Computed values

r2SCAN + SOC run on Bi2Cu2O2TeS (space group P4mm) (remark: The undoped crystal's own electrons and holes change the coefficient by 10 μV/K or more up to 10²⁰ per cm³ at 300 K, up to 10²⁰ at 600 K and up to 10²¹ at 900 K, and the second set's often at heavier doping and lower temperature too. Those values hang on the gap, and on giving electrons and holes the same relaxation time. r2SCAN usually makes a gap too narrow. HSE06 gives these bands a gap of 0.27 eV) finished: undoped Seebeck coefficient (900 K) = 5 μV/K
r2SCAN + SOC run on rhombohedral Ge₃As₂Te₆ (space group R3̄m) (remark: The undoped crystal's own electrons and holes change the coefficient by 10 μV/K or more up to 10¹⁸ per cm³ at 300 K, up to 10¹⁹ at 600 K and up to 10²⁰ at 900 K, and the second set's often at heavier doping and lower temperature too. Those values hang on the gap, and on giving electrons and holes the same relaxation time. r2SCAN usually makes a gap too narrow) finished: undoped Seebeck coefficient (300 K) = 59 μV/K, undoped Seebeck coefficient (600 K) = 67 μV/K, undoped Seebeck coefficient (900 K) = 22 μV/K
HSE06 + SOC run on monoclinic Ba₂Mg₂Sb₃ (space group C2/m) finished: undoped Seebeck coefficient (best conducting, 300 K) = 121 μV/K, undoped Seebeck coefficient (second, 300 K) = -255 μV/K, undoped Seebeck coefficient (second, 900 K) = -39 μV/K
r2SCAN + SOC run on orthorhombic YIrGe₂ (space group Immm) (remark: The undoped crystal's own electrons and holes change the coefficient by 10 μV/K or more up to 10²¹ per cm³ at 300 K, up to 10²¹ at 600 K and up to 10²¹ at 900 K, and the second set's often at heavier doping and lower temperature too. Those values, of which some even have their sign reversed, hang on the overlap, and on giving electrons and holes the same relaxation time. HSE06 gives these bands no gap) finished: undoped Seebeck coefficient (a, 900 K) = -1 μV/K
r2SCAN + SOC run on BiTeSe3 (space group P21/m) (remark: The undoped crystal's own electrons and holes change the coefficient by 10 μV/K or more up to 10²¹ per cm³ at 300 K, up to 10²¹ at 600 K and up to 10²¹ at 900 K, and the second set's often at heavier doping and lower temperature too. Those values, of which some even have their sign reversed, hang on the overlap, and on giving electrons and holes the same relaxation time. r2SCAN can close a real gap. HSE06 gives these bands no gap) finished: undoped Seebeck coefficient (300 K) = 0 μV/K, undoped Seebeck coefficient (600 K) = 0 μV/K, undoped Seebeck coefficient (900 K) = -4 μV/K
r2SCAN + SOC run on trigonal In₄Sb₂S₉ (space group P3̄c1) (remark: The undoped crystal's own electrons and holes change the coefficient by 10 μV/K or more up to 10¹⁸ per cm³ at 900 K, and the second set's often at heavier doping and lower temperature too. Those values hang on the gap, and on giving electrons and holes the same relaxation time. r2SCAN usually makes a gap too narrow. HSE06 gives these bands a gap of 1.43 eV) finished: undoped Seebeck coefficient (a, 600 K) = -582 μV/K, undoped Seebeck coefficient (a, 900 K) = -432 μV/K, undoped Seebeck coefficient (c, 900 K) = -13 μV/K
r2SCAN + SOC run on tetragonal Ba₃In₂O₅Te (space group P4/mmm) (remark: The undoped crystal's own electrons and holes change the coefficient by 10 μV/K or more up to 10¹⁹ per cm³ at 300 K, up to 10²⁰ at 600 K and up to 10²⁰ at 900 K, and the second set's often at heavier doping and lower temperature too. Those values, of which some even have their sign reversed, hang on the gap, and on giving electrons and holes the same relaxation time. r2SCAN usually makes a gap too narrow. HSE06 gives these bands a gap of 0.42 eV) finished: undoped Seebeck coefficient (a, 300 K) = -9 μV/K
r2SCAN + SOC run on trigonal Ge₂Sb₂Se₅ (space group P3̄m1) (remark: The undoped crystal's own electrons and holes change the coefficient by 10 μV/K or more up to 10¹⁸ per cm³ at 600 K and up to 10¹⁹ at 900 K, and the second set's often at heavier doping and lower temperature too. Those values hang on the gap, and on giving electrons and holes the same relaxation time. r2SCAN usually makes a gap too narrow. HSE06 gives these bands a gap of 0.38 eV) finished: undoped Seebeck coefficient (300 K) = 12 μV/K